DFT results

| Formula | Symmetry | System | Theory | Remark | Result |
|---|---|---|---|---|---|
| TaMo₅ | P2/m, no. 10 | - | DFT-LDA | - | shortest Mo–X distance (X in the first shell) 2.654 Å; largest Mo–ligand distance in the first coordination shell 3.183 Å |
| HfZrSiGeO8 | I-4m2 | - | DFT (PBEsol) | - | average volume per atom 11 Å3/atom |
| HfRu₂IrO₈ | Pmmm, no. 47 | - | SevenNet-0 (machine-learned potential) | - | average volume per atom 11 Å3/atom |
| RuCu₂Al | Fm-3m, no. 225 | same cell size and shape as ZrCu₂Al | PET-OMat-S (machine-learned potential) | - | lowest q = 0 optical phonon frequency ν_opt (minus sign if imaginary) 105.1 cm^-1 |
| WMoSe₄ | P-6m2, no. 187 | under biaxial strain of +1% in the (0001) plane | PBE+D3(BJ) | doubtful | relative permittivity εr (electronic contribution, averaged over directions) 13.81; directionally averaged long-wavelength refractive index 3.716 |
| TlGaPAs | Pmm2, no. 25 | +1% uniaxial deformation along [001] | DFT (PBEsol) | - | lowest q = 0 optical phonon frequency ν_opt (minus sign if imaginary) 48.41 cm^-1 |
| MoSb | P-6m2, no. 187 | - | DFT (r2SCAN) | - | density of states within about 0.2 eV of the Fermi energy 0.425 states/eV per atom; Fermi-surface average of vF 5.687 10⁵ m/s |
| Ga₄N₃P | P3m1, no. 156 | -4.5% (10-10) biaxial strain, out-of-plane dimension fixed | DFT (PBE) | - | avg. NN distance rNN 1.958 Å; shortest P–X distance (X in the first shell) 2.172 Å; largest P–ligand distance in the first coordination shell 2.273 Å |
| InAlO₃ | R3c, no. 161 | same cell size and shape as ScAlO₃ | DFT (PBEsol) | - | directionally averaged hole effective mass (harmonic mean) 2.384 m_0 |
| FeCoF₂Cl₂ | Cmmm, no. 65 | - | DFT (PBEsol) | - | magnetic moment 0.3 μB/atom |
| Ag₃SiP₇ | P2₁/m, no. 11 | - | DFT (PBEsol) | doubtful: the gap is so narrow that the bands may be inverted | CBM effective mass 0.31 m_0 |
| RbKAu₆S₄ | Cm, no. 8 | - | DFT (PBE) | - | ΔEf -0.3 eV/atom |
| Ga₅AlAs₆ | P3m1, no. 156 | under biaxial strain of +2.4% in the (0001) plane | GFN1-xTB (tight binding) | - | strain energy 9.586 meV per atom; direction-averaged in-plane stress σip (positive for tension) 2.644 GPa |
| RhAl | P-6m2 | - | revPBE | - | average volume per atom 15 Å3/atom |
| WSeTe | P-6m2, no. 187 | under biaxial strain of +1% in the (0001) plane | vdW-DF-cx | doubtful | directionally averaged hole effective mass (harmonic mean) 0.598 m_0 |
| TiNiSi | P-62m, no. 189 | - | DFT-LDA | - | density of states within about 0.2 eV of the Fermi energy 0.638 states/eV per atom |
| GeSi₄C₅ | I-4m2, no. 119 | - | GFN1-xTB (tight binding) | - | Hill-averaged shear modulus GH 131.7 GPa; aggregate Young's modulus Y (VRH) 323.1 GPa; c11 396.5 GPa; c12 57.42 GPa; c13 136.0 GPa |
| InBiS2 | P3m1 | - | DFT (PBE) | without LO-TO splitting | ω_max(Γ) 288 cm^-1 |
| ScGaAl₂N₄ | Pm, no. 6 | - | GW (G0W0 from PBE) | - | calculated band-gap energy 4.4 eV |
| In₂Ga₃ScN₆ | P3m1, no. 156 | same cell size and shape as In₂Ga₃AlN₆ | DFT (PBEsol) | - | avg. NN distance rNN 1.959 Å; mean Sc-site bond distance (CN = 4) 2.031 Å |
| Mn6AuAlC2 | P4/mmm | - | DFT (PBE) | - | density of states within about 0.2 eV of the Fermi energy 0.654 states/eV per atom; near-EF spin polarization -9.59 %; largest atomic spin magnetic moment 3.026 Bohr magnetons |
| Ge₂SiN₄ | Pm, no. 6 | +3.6% [001]/[010] shear strain | HSE06@PBE | - | calculated minimum direct band gap 4.383 eV |
| B₃AlN₃As | P3m1, no. 156 | - | PBEsol+D3(BJ) | doubtful: it includes the strain energy of another functional's geometry | ΔEf -0.9 eV/atom |
| NaLiTaNbO₆ | R3, no. 146 | - | hybrid DFT (HSE06) | - | calculated minimum direct band gap 4.631 eV |